Simulation summary

We ran PBEsol on the (001) surface of Pt2Ag3 in P42/m (8.0 Å film) and found that its specific surface energy is 1.60 J m-2. When the (10-10) surface plane of In3SbTe2 in P-3m1, no. 164 (film 14.9 angstroms in thickness) is calculated with PET-OMat-S (machine-learned potential), the specific surface energy is 0.32 J m-2. We ran SevenNet-0 (machine-learned potential) on the (10-10) surface plane of AgPd2RhSc4 in R-3m, no. 166 (film 5.3 angstroms in thickness) and found that its specific surface energy is 1.10 J m-2. When the (110) surface plane of CuAgScY in P4mm, no. 99 (film 4.8 angstroms in thickness) is calculated with HSE06 (remark: doubtful: it includes the strain energy of another functional's geometry), the specific surface energy is 1.12 J m-2. We ran r2SCAN on the (101) surface plane of SnIn2Ag2 in P4/mbm, no. 127 (film 7.6 angstroms in thickness) and found that its specific surface energy is 0.41 J m-2. We ran PBEsol on the (010) surface of Ca2AlSi in Amm2 (15.5 Å film) and found that its specific surface energy is 0.98 J m-2. We ran HSE12 on the (100) surface plane of Na2KP in Pmmn, no. 59 (film 4.9 angstroms in thickness) (remark: doubtful: it includes the strain energy of another functional's geometry) and found that its specific surface energy is 0.36 J m-2. When the (010) surface plane of Ga2In2P3As in Cm, no. 8 (film 10.1 angstroms in thickness) is calculated with PBEsol, the specific surface energy is 0.61 J m-2. We ran r2SCAN on the (11-20) surface plane of Y2Mg6Ca in P6/mmm, no. 191 (film 13.5 angstroms in thickness) and found that its specific surface energy is 0.93 J m-2. When the (100) surface plane of TaHfSi in P4/nmm, no. 129 (film 7.6 angstroms in thickness) is calculated with HISS (remark: doubtful: it includes the strain energy of another functional's geometry), the specific surface energy is 2.81 J m-2. We ran r2SCAN on the (010) surface of Sn5HgSe6 in C2/m (18.8 Å film) (remark: doubtful: it includes the strain energy of another functional's geometry) and found that its specific surface energy is 0.28 J m-2. We ran PBEsol on the (110) surface of L10 FeNi in P4/mmm (5.2 Å film) and found that its specific surface energy is 2.74 J m-2. We ran r2SCAN on the (100) surface plane of CuNi2Zr in I4/mmm, no. 139 (film 5.7 angstroms in thickness) and found that its specific surface energy is 2.14 J m-2. When the (10-10) surface of Y3PdAl3Si2 in P-62m (11.8 Å film) is calculated with LDA (remark: doubtful: it includes the strain energy of another functional's geometry), the specific surface energy is 1.54 J m-2. When the (11-20) surface plane of PtMg2Sr in R3m, no. 160 (film 6.9 angstroms in thickness) is calculated with optB88-vdW (remark: doubtful: it includes the strain energy of another functional's geometry), the specific surface energy is 0.75 J m-2. We ran HSE06 on the (100) surface plane of Sn3In in I4/mmm, no. 139 (film 7.0 angstroms in thickness) (remark: doubtful: it includes the strain energy of another functional's geometry) and found that its specific surface energy is 0.38 J m-2.